First-principles data

Crystal & Symmetry & Functional & Mean distance from Hg to its 3 nearest neighbours [Å] & Mean distance from Cd to its 3 nearest neighbours [Å] \\
\hline
Cu4CdHgSi2O8 & Pm & r²SCAN & 2.391 & 2.223 \\